Calculated properties

tetragonal P4mm BaTiO3(001) ferroelectric capacitor with Pt(001) electrodes under short-circuit boundary conditions, 17 cation planes, TiO2-terminated, fcc Pt strained to the film, abrupt single-domain model, Nb in place of all the outermost cations at the top interface, polarized toward the top interface, planes counted from the interface the polarization points away from by r²SCAN+rVV10 (remark: not checked against measurements) -> mean Bader charge per cation in cation plane 7 2.28 e, mean Bader charge per cation in cation plane 8 1.56 e, mean Bader charge per cation in cation plane 9 2.28 e, mean Bader charge per cation in cation plane 10 1.56 e, mean Bader charge per cation in cation plane 11 2.28 e, mean Bader charge per cation in cation plane 12 1.56 e
a shorted capacitor of wurtzite Al0.67Sc0.33N (0001) between Mo(110) electrodes, 8 cation planes thick, ordered alloy with zigzag chains of the rarer cation, bcc Mo strained to fit the film, abrupt single-domain model, with 1/3 N added for each outermost cation at its top interface, polarized toward the top interface, planes counted from the interface that the polarization points away from by r²SCAN+rVV10 (remark: not checked against measurements) -> mean Bader charge per cation in cation plane 7 2.23 e, mean Bader charge per cation in cation plane 8 2.12 e